Computed values

At the HSE level, Co3In2Ge2 in Immm shows a theoretical band gap of 0.00 eV.